Computed values

Task: estimate the MACE-MPA-0 (machine-learned potential) result for TiNb2Mo3Co7 [R3m].
Answer: isotropic shear modulus μ (Hill approximation) 76.93 GPa, isotropic Young's modulus in the Voigt–Reuss–Hill (VRH) scheme 203.0 GPa, C11 291.5 GPa, C12 133.2 GPa, C13 128.1 GPa and C33 328.2 GPa

Task: estimate the PET-OMat-S (machine-learned potential) result for Mn6InSn [P-6m2, No. 187] (remark: not the ground state).
Answer: isotropic shear modulus μ (Hill approximation) 54.26 GPa, isotropic Young's modulus in the Voigt–Reuss–Hill (VRH) scheme 139.3 GPa, C11 163.5 GPa, C12 72.54 GPa, C13 63.09 GPa and C33 258.7 GPa

Q: What does MACE-MPA-0 (machine-learned potential) give for YGaAl6N8 [C2/m, No. 12]?
A: The isotropic shear modulus μ (Hill approximation) is 135.1 GPa, the isotropic Young's modulus in the Voigt–Reuss–Hill (VRH) scheme is 336.5 GPa, the νH is 0.245, the speed of sound (longitudinal, polycrystalline) is 9.240 km/s, the transverse acoustic velocity vT in polycrystalline form is 5.371 km/s and the Debye temperature from elastic constants is 835.2 K.

Q: What does SevenNet-l3i5 (machine-learned potential) give for ScTiGa2O6 [R3, No. 146]?
A: The isotropic shear modulus μ (Hill approximation) is 60.25 GPa, the isotropic Young's modulus in the Voigt–Reuss–Hill (VRH) scheme is 161.7 GPa, the C11 is 292.0 GPa, the C12 is 162.0 GPa, the C13 is 110.1 GPa and the C33 is 220.0 GPa.

Q: What does MACE-MPA-0 (machine-learned potential) give for MnSe [Fm-3m] (remark: not the ground state)?
A: The isotropic shear modulus μ (Hill approximation) is 30.15 GPa, the isotropic Young's modulus in the Voigt–Reuss–Hill (VRH) scheme is 77.08 GPa, the C11 is 109.7 GPa, the C12 is 32.06 GPa, the C44 is 25.43 GPa and the νH is 0.278.

Task: estimate the r²SCAN result for zinc-blende Si0.5Ge0.5.
Answer: isotropic shear modulus μ (Hill approximation) 63.91 GPa, isotropic Young's modulus in the Voigt–Reuss–Hill (VRH) scheme 153.1 GPa, C11 148.9 GPa, C12 52.01 GPa and C44 76.94 GPa

Task: estimate the PET-MAD-S 1.6 (machine-learned potential) result for spinel MgIn2O4 [Fd-3m].
Answer: isotropic shear modulus μ (Hill approximation) 62.53 GPa, isotropic Young's modulus in the Voigt–Reuss–Hill (VRH) scheme 164.8 GPa, C11 211.5 GPa, C12 119.6 GPa, C44 76.89 GPa and νH 0.317

Task: estimate the PBE result for vacancy-ordered double perovskite cesium hexachlorohafnate.
Answer: isotropic shear modulus μ (Hill approximation) 4.14 GPa, isotropic Young's modulus in the Voigt–Reuss–Hill (VRH) scheme 10.63 GPa, C11 12.85 GPa, C12 5.83 GPa and C44 4.63 GPa

Q: What does PET-OMat-S (machine-learned potential) give for Ti2NiSn [Ama2, No. 40]?
A: The isotropic shear modulus μ (Hill approximation) is 24.11 GPa and the isotropic Young's modulus in the Voigt–Reuss–Hill (VRH) scheme is 67.61 GPa.

Q: What does PET-OMAD-S (machine-learned potential) give for ordered HgS0.25Se0.25Te0.5 [R3m, No. 160]?
A: The isotropic shear modulus μ (Hill approximation) is 12.21 GPa, the isotropic Young's modulus in the Voigt–Reuss–Hill (VRH) scheme is 33.58 GPa, the C11 is 64.95 GPa, the C12 is 34.48 GPa, the C13 is 32.18 GPa and the C33 is 75.68 GPa.

Task: estimate the PET-OMat-S (machine-learned potential) result for Co3IrSi4 [R3].
Answer: isotropic shear modulus μ (Hill approximation) 95.53 GPa, isotropic Young's modulus in the Voigt–Reuss–Hill (VRH) scheme 250.3 GPa, C11 341.8 GPa, C12 156.8 GPa, C13 147.4 GPa and C33 395.5 GPa

Task: estimate the PET-OMat-S (machine-learned potential) result for IrCuAl [F-43m, No. 216].
Answer: isotropic shear modulus μ (Hill approximation) 3.16 GPa, isotropic Young's modulus in the Voigt–Reuss–Hill (VRH) scheme 9.42 GPa, C11 161.5 GPa, C12 158.3 GPa, C44 5.02 GPa and νH 0.490

Q: What does PBE give for Li3SbTe4 [P-43m]?
A: The isotropic shear modulus μ (Hill approximation) is 3.37 GPa, the isotropic Young's modulus in the Voigt–Reuss–Hill (VRH) scheme is 8.46 GPa, the C11 is 12.59 GPa, the C12 is 2.34 GPa and the C44 is 2.53 GPa.

Task: estimate the PBE result for CuPt-ordered Al0.5Ga0.5As.
Answer: isotropic shear modulus μ (Hill approximation) 40.25 GPa, isotropic Young's modulus in the Voigt–Reuss–Hill (VRH) scheme 99.91 GPa, νH 0.241, Vickers hardness (empirical model) 6.078 GPa and speed of sound (longitudinal, polycrystalline) 5.221 km/s

Q: What does PET-OMAD-S (machine-learned potential) give for Al3In2N3Sb2 [Cm, No. 8]?
A: The isotropic shear modulus μ (Hill approximation) is 34.14 GPa, the isotropic Young's modulus in the Voigt–Reuss–Hill (VRH) scheme is 90.98 GPa, the νH is 0.332, the speed of sound (longitudinal, polycrystalline) is 5.021 km/s, the transverse acoustic velocity vT in polycrystalline form is 2.517 km/s and the Debye temperature from elastic constants is 318.6 K.

Q: What does PET-MAD-S 1.6 (machine-learned potential) give for ordered Hf0.5Ti0.5C [Pmmn, No. 59]?
A: The isotropic shear modulus μ (Hill approximation) is 176.2 GPa, the isotropic Young's modulus in the Voigt–Reuss–Hill (VRH) scheme is 418.7 GPa, the νH is 0.188, the speed of sound (longitudinal, polycrystalline) is 7.089 km/s, the transverse acoustic velocity vT in polycrystalline form is 4.395 km/s and the Debye temperature from elastic constants is 641.2 K.